Simulation summary

[r2SCAN] interstitial Al atom in borosilicate glass with a B:Si ratio of 4:15, in charge state +1, mean value across supercells (remark: not checked against measurements; the glass is a bond-switching model): E_m for migration 10 Å away from the lowest-energy site = 2.65 eV